DFT results

At the ωB97X-D3(BJ) level, gaseous IrOCl(CO)3 (remark: a species has a lower, rearranged form) shows a dipole moment of 6.50 D.
According to ωB97X-D3(BJ), gaseous Cu(CH3N(CH3)CH2C(CH3)O)(dmap) (dmap: 1-dimethylamino-2-propoxide) has a dipole moment of 3.30 D.
At the ωB97X-D3(BJ) level, gaseous Ta((CH3)3CNH)(N(CH3)2)3(SiH3) shows a dipole moment of 3.48 D.
At the ωB97X-D3(BJ) level, gaseous IrCpCl2(CO) shows a dipole moment of 7.89 D.
At the ωB97X-D3(BJ) level, gaseous V(C2H5)Cl3 shows a dipole moment of 3.87 D.
At the ωB97X-D3(BJ) level, gaseous TaH(O)Cp2 shows a dipole moment of 3.89 D.
According to ωB97X-D3(BJ), gaseous MoO(OH)Br3 has a dipole moment of 2.07 D.
According to ωB97M-V/SMD//B3LYP-D4 with no outer waters, the aqueous species Ba(NH3)(H2O)8²⁺ (capped square antiprismatic, singlet) has a dipole moment (about the center of mass) of 7.05 D.
According to ωB97M-V without VV10//ωB97X-D3(BJ), gaseous MgCp(SiH3) (name: (cyclopentadienyl)(silyl)magnesium) has a dipole moment of 2.13 D.
At the ωB97X-D3(BJ) level, gaseous Ti(NH2)3F shows a dipole moment of 2.22 D.
According to rev-vdW-DF2, gaseous Mn(C5H5)(C3H2F2)(CO)2 (C3H2F2 has SMILES C=C=C(F)F) (from the crystal with space group P-1, 2 formula units per primitive cell) has a dipole moment of 4.48 D, a lowest harmonic wavenumber of 27 cm-1 and a mean Mn-C bond length of 2.042 Å.
At the ωB97X-D3(BJ) level, gaseous W(GeH3O)(OH)Cl2 shows a dipole moment of 3.12 D.
At the ωB97X-D3(BJ) level, gaseous RuOCl2F2 shows a dipole moment of 2.13 D.
At the ωB97M-V without VV10//ωB97X-D3(BJ) level, gaseous SbMe2(NEtMe) (name: (ethylmethylamido)dimethylantimony) shows a dipole moment of 0.66 D.
At the ωB97X-D3(BJ) level, gaseous Y(SiClF2)Cl2 shows a dipole moment of 0.58 D.
At the ωB97M-V without VV10//ωB97X-D3(BJ) level, gaseous Sc(SMe)3 (name: tris(methanethiolato)scandium) shows a dipole moment of 1.56 D.